Calculated properties

B3LYP-D4/C-PCM with 12 explicit outer waters run on aqueous [AlF2(H2O)4]⁺, octahedral, singlet finished: d_avg(Al–F) = 1.791 angstrom, average Al–OH₂ bond length = 1.933 angstrom, number of hydrogen bonds accepted from the solute by outer-shell water molecules = 7, total number of HBs accepted from the outer solvating waters = 4